- orthorhombic ScVGe$_{2}$Si$_{2}$(010) (Amm2), d$_{slab}$ = 5.4 Å: PBEsol surface energy σ 1.72 J m⁻²
- Co2GeSi (P21), (001) surface, 17.8 Å film: PBE (remark: doubtful: it includes the strain energy of another functional's geometry) surface energy σ 1.82 J m⁻²
- trigonal CrMoCN(11$\bar{2}$0) (P3m1), d$_{slab}$ = 5.6 Å: PET-OMat-S (machine-learned potential) surface energy σ 2.00 J m⁻²
- rhombohedral ordered AlP$_{0.75}$As$_{0.25}$(11$\bar{2}$0) (R3m), d$_{slab}$ = 7.8 Å: LDA (remark: doubtful: it includes the strain energy of another functional's geometry) surface energy σ 1.03 J m⁻²